DFT results

LDA predicts that Zn2GeSiSb2As2 (C2) has a formation energy of 0.0 eV/atom.
HSE06 predicts that Sc4SbTe4 (C2/m) has a volume of 28 Å³/atom.
r2SCAN+SOC predicts that LaCd3Al2 (P6/mmm) has a density of states within about 0.2 eV of the Fermi level of 0.526 states/eV per atom.
r²SCAN predicts that MgCdZnS3 (P3m1) (-3.6% biaxial strain in the (0001) plane) has a calculated smallest direct gap of 2.190 eV.
r²SCAN predicts that Cd7STe6 (R-3m) has a volume of 27 Å³/atom.
r²SCAN gives Mg2CdN2 (I4/mmm) a density of 4.872 g/cm³, a mean distance to the nearest neighbour of 2.102 Å, a lattice constant a of 3.135 Å and a lattice constant c of 13.12 Å.
r²SCAN gives Cd2Zn2STe3 (Amm2) an electron effective mass of 0.12 m_e.
HSE06 gives BaSrCa2P2O (I4mm) (+0.5% uniaxial strain along [001]) a calculated band gap of 1.5 eV.
rVV10 gives monoclinic As2Se3 (P21/c) (-3% uniaxial strain along [001], other dimensions held) an energy relative to the unstrained cell of 6.185 meV/atom and a uniaxial stress, positive in tension of -2.558 GPa.
r²SCAN predicts that Y6Zn3AlGa2 (Immm) (+3.6% uniaxial strain along [001]) has a density of states within about 0.4 eV of the Fermi level of 0.574 states/eV per atom, an energy relative to the unstrained cell of 9.846 meV/atom and a uniaxial stress, positive in tension of 3.832 GPa.
HISS predicts that BeCdSn2SbAs3 (Cm) has a calculated smallest direct gap of 0.674 eV.
SevenNet-l3i5 (machine-learned potential) predicts that LaTi2Ir3 (P4/mmm) has a volume of 18 Å³/atom.
r²SCAN predicts that InGa2BSb4 (R3m) has a density of 5.646 g/cm³, a mean distance to the nearest neighbour of 2.545 Å, a lattice constant a of 4.258 Å, a lattice constant c of 42.26 Å and a mean distance from the Sb site to its first shell of neighbours of 2.623 Å.
HSE06 predicts that K2Ag4BiAs (Pmm2) has an elastic Debye temperature of 137.9 K.
HSE06 gives SrBaNI (P-6m2) a calculated band gap of 2.4 eV.
HSE06 gives Ti4PtZn (Cmmm) (on the lattice of Hf4PtZn) (remark: without LO-TO splitting) a highest zone-center phonon of 225 cm-1.
MACE-MPA-0 (machine-learned potential) gives Ir2PdGa3 (P4/mmm) a bulk modulus of 194 GPa.
r²SCAN gives Y2Ir2Ga (Immm) a density of 10.44 g/cm³, a mean distance to the nearest neighbour of 2.716 Å, a lattice constant a of 4.116 Å, a lattice constant b of 5.803 Å, a lattice constant c of 8.418 Å and a mean distance from the Ir site to its 10 nearest neighbours of 2.880 Å.
r2SCAN+D3(BJ) gives In4N3As (P3m1) a volume of 18 Å³/atom.
HSE06 predicts that Sc3Ni2Cd (P4/mmm) has a lowest optical phonon at the zone centre (negative if imaginary) of 78.56 cm⁻¹.
r2SCAN+D3(BJ) gives SiTeS (Ima2) a formation energy of -0.4 eV/atom.
HSE06 gives Zr2Ti2GeSi (P4mm) (-1% biaxial strain in the (001) plane) a density of states within about 0.2 eV of the Fermi level of 0.657 states/eV per atom, an energy relative to the unstrained cell of 2.829 meV/atom and a mean in-plane stress, positive in tension of -2.801 GPa.
r²SCAN predicts that PbGe2 (P-3m1) (remark: without LO-TO splitting) has a highest zone-center phonon of 251 cm-1.
r²SCAN gives GaAl2N3 (Imm2) (at 12 GPa) a lattice constant a of 3.068 Å, a lattice constant b of 9.201 Å, a lattice constant c of 4.333 Å, a density of 4.499 g/cm³, a mean distance to the nearest neighbour of 1.864 Å and a shortest distance from N to its first shell of neighbours of 1.852 Å.